## clean Cu(100), O atom (bonded to C, and to 2 Cu of the surface; one of 2 alike) of intact adsorbed Mo(CO)6, coverage 0.99 per nm²
r²SCAN+rVV10 results
remark: at best metastable, as a reacted form is lower
bond length O-C: 1.23 Å
bond length O-Cu (to the surface): 2.26 Å
height above the adsorbate-free surface's top heavy atom: 1.8 Å

## a-InZnO (In:Zn = 1:1), O atom (bonded to 2 In and 1 Zn; to 3 In and 1 Zn without the defect; 3.34 Å from the defect) at interstitial H (charge -1; as a hydroxyl; nearest metals Zn at 2.3 Å, Zn at 2.5 Å, In at 2.8 Å, Zn at 3.3 Å and In at 3.3 Å)
HSE06 on r²SCAN geometries results
remark: such values missed their lab check; a learned potential made the glass; it may ionize in a larger cell; metals trap two of the electrons, and in HSE06 such forms are almost never as stable as charge +1
quadrupole coupling C_Q of ¹⁷O: 4.22 MHz

## reaction of H₃PO₄ with Zn(OH)(H₂O)₂–TeH (model compound for ZnTe) that cleaves the Zn–Te linkage in aqueous solution, 3 further explicit waters, etchant at 1 mol/L, a path on which the metal first binds the new group
LC-ωPBE-D3(BJ)/SMD//B3LYP-D4 results
remark: this method missed its lab check; the change with temperature is unreliable; the metal has fewer neighbors than in many solids, so may react far more easily than its film; the metal may hold too few waters; ωB97M-V's barriers on metals are below measured ones
log10 of the Eyring rate per bond in s⁻¹ (80 °C, 1 mol/L of etchant): 6.1
log10 of the Eyring rate per bond in s⁻¹ (160 °C, 1 mol/L of etchant): 7.4

## hydroxylated anatase-phase TiO₂ (001), terminal OH site density 4.7 per nm², reaction O-Ti(NMe2)3* + O3 → O-Ti(NMe2)2(NMeCH2-OOOH)* (oxidant's insertion; following O-H* + Ti(NMe2)4 → O-Ti(NMe2)3* + HNMe2; the grafted Ti is bonded to one O of the surface), 1.28 nm² cell
RPBE//r²SCAN+rVV10 results
remark: not checked against measurements; an electron probably moves on adsorption; one determinant describes ozone poorly; the starting surface has a lower form; the surface has already gained unpaired spins
activation barrier (largest rise from a minimum to a saddle): 0.10 eV
overall barrier (largest rise from any state to a later one): 0.48 eV

## splitting of surface-bound CHNH into surface-bound CH and NH on the Si-terminated (210) face of HfSi (b shortest, a longest)
RPBE//rev-vdW-DF2 results
activation barrier from the adsorbed reactant: 1.11 eV

## C on Si's site near the interface of SiO2 on 4H-SiC(11-20), 2.1 Å into the amorphous SiO2 from interface 2, at a site bonded to 4 O, Fermi level at the VBM of 4H-SiC, against graphite and Si
DFT (r2SCAN) results
remark: one site in one model; not converged with the cell's size; not checked against measurements
formation energy (charge +2): 6.77 eV

## diamond cubic Si (Fd3̄m), As–Te complex (As_Si–Te_Si), net spin 1 μB at charge +2 and 0 μB at charge +1
DD-r²SCAN results
remark: it has rearranged away from the named sites; the pair isn't bound at some charges
transition level above valence band (+2/+1): 0.09 eV
transition level below conduction band (+2/+1): 1.06 eV

## amorphous In-Ga-Zn oxide (In:Ga:Zn = 2:1:1), O atom (bonded to 2 In and 1 Zn; to 3 In and 1 Zn without the defect; 2.74 Å from the defect) at an O vacancy holding one H (charge -1; as H on metal; the missing O was bonded to 3 In and 1 Zn; nearest metals Zn at 1.7 Å, In at 1.9 Å, In at 2.0 Å, In at 2.4 Å and Ga at 3.7 Å)
LAK on r²SCAN geometries results
remark: such values missed their lab check; a learned potential made the glass; it may ionize in a larger cell; metals trap two of the electrons, and in HSE06 such forms are almost never as stable as charge +1
quadrupole coupling C_Q of ¹⁷O: 4.59 MHz

## rutile SnO₂ (P4₂/mnm), Tc-for-Sn substitution (Tc_Sn), charge 0, spin 3/2, about D2h symmetry, nucleus: Tc with 6 O at 2.02 to 2.03 Å, part of the defect and with the most spin
r²SCAN on HSE06 geometries results
remark: transition-metal guests' couplings missed their lab check; the orbital term is left out, and may be large
isotropic ⁹⁹Tc hyperfine coupling a: -328 MHz
axial ⁹⁹Tc hyperfine coupling b (A∥ = a + 2b): -4.98 MHz

## amorphous InGaZnO_x (In/Ga/Zn molar ratio 3/2/1), Ga atom (neighbours O at 1.83, 1.84, 2.06 and 2.30 Å; H at 1.59 Å; nearest metal Zn at 3.00 Å; 1.59 Å from the defect) at an O vacancy holding one H (charge -1; as H on metal; the missing O was bonded to 2 In and 2 Ga; nearest metals Ga at 1.6 Å, In at 2.1 Å, Ga at 2.2 Å, In at 2.8 Å and Zn at 3.4 Å)
HSE06 ΔSCF on r²SCAN geometries results
remark: not checked against measurements; a learned potential made the glass; it may ionize in a larger cell; metals trap two of the electrons, and in HSE06 such forms are almost never as stable as charge +1; without the cell's charged background, about 0.2 eV higher per unit of positive charge
core-level Ga 2p binding-energy shift (relative to its element's mean in the defect-free film): -0.51 eV

## HiPr-amd adsorbed on Al/Cu-terminated η2-CuAl(001) (axes b < c < a), HiPr-amd: N,N'-diisopropylacetamidine
optB88-vdW//rev-vdW-DF2 results
remark: the same calculation in rev-vdW-DF2 missed its lab check
adsorption energy (negative if bound): -2.20 eV
formation energy (against CH4(g), NH3(g) and H2(g)): 4.43 eV

## clean (101̄0) surface of wurtzite ZnO, F atom (in F5W; bonded to W; F-W 1.87 Å) of the adsorbed product of the step WF6 → WF5* + F*, coverage 0.75 per nm²
r²SCAN on r²SCAN+rVV10 geometries results
remark: the product may have lower forms
Bader charge of F (ground state): -0.60 e

## SiC (F4̄3m), C vacancy at the Si-core 90° Shockley partial, Burgers vector 1/6⟨112⟩, line along ⟨110⟩, glide plane (111), core structure: glide set, with the double-period reconstruction, one defect per 12.3 Å of line
DFT (r2SCAN) results
remark: this method missed its lab check in Si
binding energy to the dislocation (positive if they attract, Fermi level 0.52 eV above the valence band): 1.37 eV
binding energy to the dislocation (positive if they attract, Fermi level 1.72 eV above the valence band): 2.60 eV

## a-InGaO (In:Ga = 1:1), In atom (bonded to 5 O and 1 H; to 5 O without the defect; 2.14 Å from the defect) at an O vacancy holding one H (charge -1; as H on metal; the missing O was bonded to 3 In and 1 Ga; nearest metals Ga at 1.9 Å, In at 2.4 Å, In at 2.6 Å, In at 2.7 Å and In at 3.1 Å)
LAK on r²SCAN geometries results
remark: such values missed their lab check, which had only other elements; a learned potential made the glass; it may ionize in a larger cell; metals trap two of the electrons, and in HSE06 such forms are almost never as stable as charge +1; includes a lasting rearrangement of the glass
quadrupole coupling C_Q of ¹¹⁵In: -174 MHz

## non-crystalline HfO₂ with F, in reconstructed form, recoil ejection of O from the surface, kick along the outward normal to the O atom, which has 3 O-Hf bonds to the surface and lies 3.15 Å below the highest atom, 1.19 nm² cell at 0 K
HSE06 on r²SCAN geometries results
remark: not checked against measurements; a learned potential made the glass
frozen-atom removal energy (to take neutral O far away with every atom frozen): 9.27 eV

## α-cristobalite SiO2(101) with 4.9 single silanols per nm², reaction O-Co(iPr-amd)* + N2H4 → O-Co(NHNH2)* + HiPr-amd (co-reactant's ligand exchange; following O-H* + Co(iPr-amd)2 → O-Co(iPr-amd)* + HiPr-amd; the grafted Co is bonded to one O and one OH of the surface; iPr-amd = N,N'-diisopropylacetamidinato), 1.63 nm² cell
r²SCAN+rVV10 results
remark: the reference surface isn't in its lowest form; the reference surface relaxed to a lower form
H-N distance at the transition state (a bond that the reaction forms): 1.31 Å
Co-N distance at the transition state (a bond that the reaction forms): 1.99 Å
N-H distance at the transition state (a bond that the reaction breaks): 1.29 Å
Co-N distance at the transition state (a bond that the reaction breaks, shorter of two): 1.96 Å
Co-N distance at the transition state (a bond that the reaction breaks, longer of two): 2.81 Å
lower bound on the transition state's imaginary frequency: 1068 cm-1

## cubic Y2O3 (Ia-3), Ni on Y's site, on the Y site with 6 O neighbours at a mean 2.28 Å, net spin 1 μB at charge -2 and 0 μB at charge -3, in a metastable form at charge -3
DD-r²SCAN results
remark: it has rearranged away from the named sites
mass-weighted displacement ΔQ between the charge states (-2/-3): 4.68 amu^½ Å
largest displacement of an atom between the charge states (-2/-3): 0.54 Å

## tetragonal GeO₂, F–vacancy complex (F_O–V_O), charge 0, spin 1/2, about C2v symmetry, nucleus: O with 3 Ge at 1.87 to 1.92 Å, 4.44 Å from the atom with the most spin, mean of 2 alike
hybrid DFT (HSE06) results
principal ¹⁷O hyperfine value (smallest in size): -3.08 MHz
principal ¹⁷O hyperfine value (middle in size): -3.08 MHz
principal ¹⁷O hyperfine value (largest in size): -4.65 MHz
core-polarization part of the isotropic ¹⁷O hyperfine coupling: 0.33 MHz

## Ta substituting for one Ti atom 2.8 Å beneath the Si/Ti-terminated (131) surface of C54 TiSi₂, axes a < b < c
RPBE on rescaled rev-vdW-DF2 geometries results
remark: the same calculation in rev-vdW-DF2 missed its lab check on pure metals
substitution energy (Ta taken from solid Ta, Ti returned to solid Ti): 0.14 eV
segregation energy (from the like site 4.6 Å deep, negative if this site is favored): -0.01 eV

## luzonite Ga3AlAs4 (P-43m), W on Al's site, an ordered alloy
DD-RSH-CAM results
remark: spin-orbit coupling matters here, and is left out; less sure for a partly filled d or f shell
transition level above valence band (+1/0): 1.09 eV
transition level below conduction band (+1/0): 0.80 eV
transition level above valence band (0/-1): 1.49 eV
transition level below conduction band (0/-1): 0.41 eV

## AB-type thermal ALD process for Ru on Ru(101̄5) (A = Ru(DMPD)2, B = H₂O), doses: 10 Pa for 2 s then 100 Pa for 10 s, with 5 s purges, dmpd: 2,4-dimethylpentadienyl
a mean-field microkinetic model on r²SCAN+rVV10//rev-vdW-DF2 (worse than guessing on published processes) results
remark: this model missed its lab check; every site acts as a step edge in the model; the precursor already loosens a ligand as it lands; the model has no sink for the precursor's carbon, so any that stays limits growth; no growth of Ru; that may be false, as this functional puts deposition too far uphill
net Ru growth per cycle (100 °C): 0.011 atoms/nm²
net Ru growth per cycle (200 °C): 0.045 atoms/nm²

## dissociation of adsorbed CH₃OH into adsorbed CH₃O and H on (CH₃)₃CN-precovered Mo(110) (2.9 (CH₃)₃CN per nm²), 1.75 nm² cell
rev-vdW-DF2 results
O-H distance in the transition state (breaking bond): 1.14 Å
magnitude of the transition state's imaginary frequency (rigid slab): 605 cm-1
net Bader charge on the adsorbate in the transition state: -0.33 e
zero-point correction to the forward barrier: -0.16 eV

## tetragonal SrTiO₃ (I4/mcm), Au-for-Ti substitution (Au_Ti), net spin 0 μB at charge -1 and 1 μB at charge -2
DD-r²SCAN results
remark: one charge is never the lowest (negative U); depends on the cell's size; may include a distortion of the host itself
mass-weighted displacement ΔQ between the charge states (-1/-2): 1.96 amu^½ Å
largest displacement of an atom between the charge states (-1/-2): 0.15 Å

## water-induced splitting of the Si–N linkage of Si(OH)₃-NHSi(NH₂)₃ (a molecular model of silicon nitride) in aqueous media, 3 further explicit waters, in pure water, associative path
B3LYP-D4/C-PCM results
remark: this method missed its lab check; ωB97M-V's Si-N barriers are far below those from measured etch rates
Gibbs energy rise at 25 °C (between the two points that set ωB97M-V's barrier): 80.1 kJ/mol

## Al(CH3)2 adsorbed on Al/Sc-terminated Al3Sc(111) precovered with 2.5 acac per nm², 2.03 nm² cell, acac: acetylacetonate
rev-vdW-DF2 results
remark: this method missed its lab check on clean surfaces
formation energy (against Al(s), CH4(g) and H2(g)): 0.07 eV

## short-circuited Pt(111)/wurtzite Al₀.₆₇Sc₀.₃₃N(0001)/Pt(111) capacitor, 8 cation planes thick, ordered alloy with zigzag chains of the rarer cation, fcc Pt strained to fit the film, abrupt single-domain model, with Ti in place of the metal of the electrode's first plane at its top interface, at the top electrode
TASK on r²SCAN+rVV10 geometries results
remark: the same calculation in r2SCAN+rVV10 missed its lab check; an electrode reconstructed; includes any change in the interface's bonding
change in the electron barrier on polarization switching (pointing away from the electrode minus toward it): -0.49 eV

## clean (100) surface of MgO, ligand transfer O* + TiF4 → O-TiF3* + F*, which hands F to a top Mg atom (originally bonded to 5 O), 1.41 nm² cell
HSE06-D3(BJ)//r²SCAN+rVV10 results
remark: not checked against measurements
adsorption energy before reaction (negative if bound): -2.57 eV
reaction energy (from the separated reactants to the product): -0.23 eV

## Ir(111), with a quarter layer of O in fcc hollows (2×2), C atom (bonded to 2 H and 2 C; one of 5 alike) of intact adsorbed (1,5-cyclooctadiene)(ethylcyclopentadienyl)iridium, coverage 0.98 per nm²
RPBE ΔSCF on r²SCAN+rVV10 geometries results
remark: not checked against measurements; the hole is probably overscreened in this small cell; a charge-transfer final state, so the main line may lie higher
core-level C 1s binding-energy shift (relative to C bonded to 2 H and 2 C in gaseous Ir(EtCp)(cod), a mean over 5 such atoms, after adding the adsorbate-free surface's work function): 1.01 eV

## ordered AlSb₀.₇₅As₀.₂₅ (P4̄3m), Ag in an interstitial position (Agᵢ), an ordered alloy
hybrid DFT (HSE06) results
remark: a lower state may be missing; spin-orbit coupling matters here, and is left out; a less sure level; may be too deep; less sure for a partly filled d or f shell; this method missed its lab check
transition level above valence band (+1/0): 1.39 eV
transition level below conduction band (+1/0): 0.03 eV

## third transition state in the aqueous oxidation of the Ge-Si bond of GeH(OH)2-SiH3 (a cluster model of SiGe) by H2O2 with HF, 3 further explicit waters, etchant at 1 mol/L, its parts already together, multistep oxidation; at this point: 2 H transfers
ωB97M-V/SMD//B3LYP-D4 results
intrinsic atomic orbital charge on the central Ge: 0.49 e
intrinsic atomic orbital charge on the leaving Si: 1.06 e

## reaction Rh(EtCp)(CO)2* → Rh(CO)2* + (EtCp)* on Rh(111) precovered with 5.7 NH per nm², 1.57 nm² cell
harmonic transition-state theory on rev-vdW-DF2 results
remark: this method missed its lab check on clean surfaces' barriers; DFT didn't follow the whole path; may be too fast, as any rise to the separated fragments isn't counted
log10 of the forward rate constant in s⁻¹ (200 °C): -2.4
log10 of the forward rate constant in s⁻¹ (300 °C): 0.2
log10 of the forward rate constant in s⁻¹ (400 °C): 2.1
log10 of the reaction probability per collision from the gas (300 °C, if the layer doesn't block it): 0.0

## Ni interstitial in a-Ga₂O₃, Fermi level at mid-gap
r²SCAN+rVV10 on r²SCAN geometries results
remark: not checked against measurements; a learned potential made the glass
most stable charge state: 2 e